DFT results

Formula; System; Functional; Remark; Enthalpy at 298 K relative to the separated reactants [kJ/mol]
ligand-exchange intermediate for RhCl3(g) + BH3(g) → RhHCl2(g) + BH2Cl(g); spin multiplicity 1, containing both the breaking and the forming bonds; PW6B95-D3(BJ)//ωB97X-D3(BJ); "not checked against measurements; a ground state's spin is unsure"; -137.2
initial complex formed between SiF4 and N2H4 in the gas phase before protolytic cleavage to SiF3NHNH2 and HF; calculated as a singlet; ωB97M-V//ωB97X-D3(BJ); not checked against measurements; -45.2
the reactant complex of the gas-phase abstraction TiF4 + CH3 → TiF3 + CH3F; doublet; PBE0-D3(BJ)//ωB97X-D3(BJ); not checked against measurements; -8.1
the reactant complex of the gas-phase protolysis TaCl5 + H2O2 → Ta(OOH)Cl4 + HCl; singlet; PBE0-D3(BJ)//ωB97X-D3(BJ); not checked against measurements; -62.7
reactant complex of the gas-phase reaction Ru(dmbd)(CO)2 + Si(NH2)(OSiH3)3 → RuH(NHSi(OSiH3)3)(dmbd)(CO)2; "singlet; second reactant: a molecular model of an amino group on oxide; surface modeled: silicon oxynitride; dmbd: 2,3-dimethylbutadiene"; ωB97M-V//ωB97X-D3(BJ); not checked against measurements; -104.1
initial complex formed between TaF5 and N2H4 in the gas phase before protolytic cleavage to Ta(NH2NH)F4 and HF; calculated as a singlet; PBE0-D3(BJ)//ωB97X-D3(BJ); not checked against measurements; -131.3
reactant complex of the gas-phase reaction Ru(C2H5)Cp(CO)2 + Si(O)(OSiH3)3 → Ru(CH3CH)Cp(CO)2 + Si(OH)(OSiH3)3; "doublet; second reactant: a molecular model of a non-bridging oxygen, which is an Si-O radical; surface modeled: silica"; PW6B95-D3(BJ)//ωB97X-D3(BJ); not checked against measurements; -108.0
intermediate of the gas-phase ligand exchange InCp + AlCl3 → InCl + AlCpCl2; spin multiplicity 1, containing both the breaking and the forming bonds; ωB97M-V//ωB97X-D3(BJ); not checked against measurements; -85.7
TiF3···SiH3F product complex formed by gas-phase abstraction from TiF4 by SiH3; spin doublet; PBE0-D3(BJ)//ωB97X-D3(BJ); not checked against measurements; -100.2
product-complex minimum on the gas-phase potential energy surface for the protolysis Rh(CH2CHCH2)3 + CH3OH → Rh(CH2CHCH2)2(CH3O) + CH3CHCH2; calculated as a singlet; ωB97M-V//ωB97X-D3(BJ); not checked against measurements; 7.2
the reactant complex of the gas-phase ligand exchange NbCl5 + Al(C2H5)3 → Nb(C2H5)Cl4 + Al(C2H5)2Cl; singlet; r2SCAN-D4//ωB97X-D3(BJ); not checked against measurements; -34.9
product complex of the gas-phase reaction Si(CH3)3(NHSi(CH3)3) + Si(OH)2(OSiH3)2 → Si(CH3)3(OSi(OH)(OSiH3)2) + Si(CH3)3(NH2); "singlet; second reactant: a molecular model of a geminal silanol; surface modeled: silica"; PW6B95-D3(BJ)//ωB97X-D3(BJ); not checked against measurements; -103.5
the reactant complex of the gas-phase protolysis WCl5 + HN(CH3)2 → W(N(CH3)2)Cl4 + HCl; doublet; PW6B95-D3(BJ)//ωB97X-D3(BJ); "not checked against measurements; strong spin-orbit coupling is left out"; -126.8
ligand-exchange intermediate for ReCl5(g) + AlH3(g) → ReHCl4(g) + AlH2Cl(g); triplet, with both the old and the new bonds, off the path; r2SCAN-D4//ωB97X-D3(BJ); "not checked against measurements; strong spin-orbit coupling is left out"; -157.1
reactant complex (RC) of the oxidative addition Co(CO)2(NO)(g) + Si2H6(g) → Co(SiH3)2(CO)2(NO)(g); calculated as a singlet; PW6B95-D3(BJ)//ωB97X-D3(BJ); "not checked against measurements; spin-contaminated"; -60.6
initial complex formed between IrCl3 and CH3OH in the gas phase before protolytic cleavage to Ir(CH3O)Cl2 and HCl; multiplicity = 3; PW6B95-D3(BJ)//ωB97X-D3(BJ); "not checked against measurements; strong spin-orbit coupling is left out"; -115.9
reactant complex of the gas-phase ligand exchange Cu(iPr-amd) + BH3 → CuH + BH2N(C(CH3)(NCH(CH3)2))(CH(CH3)2); "singlet; iPr-amd: N,N'-diisopropylacetamidinate"; PW6B95-D3(BJ)//ωB97X-D3(BJ); not checked against measurements; -120.4
the reactant complex of the gas-phase reaction Hf(CH3O)(MeCp)2(CH3) + C6H5OH → Hf(OC6H5)(MeCp)2(CH3) + CH3OH; "singlet; second reactant: a molecular model of a phenolic hydroxyl; surface modeled: an oxidised carbon mask, or a resist"; r2SCAN-D4//ωB97X-D3(BJ); not checked against measurements; -40.0
ligand-exchange intermediate for NbBr5(g) + AlI3(g) → NbBr4I(g) + AlBrI2(g); spin multiplicity 1, containing both the breaking and the forming bonds; ωB97M-V//ωB97X-D3(BJ); not checked against measurements; -86.1
initial complex formed between NbBr5 and HCOOH in the gas phase before protolytic cleavage to Nb(HCOO)Br4 and HBr; calculated as a singlet; r2SCAN-D4//ωB97X-D3(BJ); not checked against measurements; -71.8
product complex of the gas-phase silylation ScCp3 + SiH4 → Sc(SiH3)Cp2 + CpH; calculated as a singlet; PW6B95-D3(BJ)//ωB97X-D3(BJ); not checked against measurements; 54.2
the reactant complex of the gas-phase protolysis Zn(C2H5)2 + (CH3)2NNH2 → Zn(CH3N(CH3)NH)(C2H5) + C2H6; singlet; PBE0-D3(BJ)//ωB97X-D3(BJ); not checked against measurements; -43.1
reactant complex (RC) for the ligand-exchange reaction MoCl4 + Zn(C2H5)2 → Mo(C2H5)Cl3 + Zn(C2H5)Cl in the gas phase; multiplicity = 3; PW6B95-D3(BJ)//ωB97X-D3(BJ); not checked against measurements; -38.4
an intermediate of the gas-phase ligand exchange MoCl4 + Al(N(CH3)2)3 → Mo(N(CH3)2)Cl3 + Al(N(CH3)2)2Cl; triplet, with both the old and the new bonds; PW6B95-D3(BJ)//ωB97X-D3(BJ); not checked against measurements; -204.7
intermediate in the gas-phase oxidative addition of H2 to IrCl3 to give IrH2Cl3; S = 1, with both the original and the newly formed bonds; r2SCAN-D4//ωB97X-D3(BJ); "not checked against measurements; strong spin-orbit coupling is left out"; -76.5
complex formed by Al(CH3)3 and SiH3OSiOSiH3 before they react in the gas phase to yield Al(Si(CH3)(OSiH3)2)(CH3)2; "singlet; second reactant: a molecular model of a twofold Si, which is a silylene; surface modeled: silica"; PBE0-D3(BJ)//ωB97X-D3(BJ); not checked against measurements; -68.7
prereaction adduct in the vapor-phase silylation NbF5 + SiH2Cl2 → Nb(SiHCl2)F4 + HF; calculated as a singlet; PBE0-D3(BJ)//ωB97X-D3(BJ); not checked against measurements; -19.4
pre-reactive complex for HfCl4 + cyclo-(OSiH2OSiH2) → Hf(OSiH2OSiH2Cl)Cl3 (gas phase); "singlet; second reactant: a molecular model of a siloxane ring of two Si; surface modeled: silica"; ωB97M-V//ωB97X-D3(BJ); not checked against measurements; -90.3
an intermediate of the gas-phase ligand exchange Pt(CH2CHCH2)2 + SiH2Cl2 → Pt(CH2CHCH2)Cl + SiH2ClCH2CHCH2; singlet, whose only reacting bonds are the old Pt-C and the new Pt-Cl; PBE0-D3(BJ)//ωB97X-D3(BJ); not checked against measurements; 28.3
pre-reaction complex in the gas-phase reaction of MoCl5 with Si(OH)2(OSiH3)2 to give Mo(OSi(OH)(OSiH3)2)Cl4 and HCl; "doublet; second reactant: a molecular model of a geminal silanol; surface modeled: silica"; PW6B95-D3(BJ)//ωB97X-D3(BJ); not checked against measurements; -75.4
an intermediate of the gas-phase ligand exchange ScCl3 + AlH3 → ScHCl2 + AlH2Cl; singlet, with both the old and the new bonds; ωB97M-V//ωB97X-D3(BJ); not checked against measurements; -145.6
the product complex of the gas-phase abstraction PtF6 + SiH3 → PtF5 + SiH3F; doublet; r2SCAN-D4//ωB97X-D3(BJ); "not checked against measurements; strong spin-orbit coupling is left out"; -454.8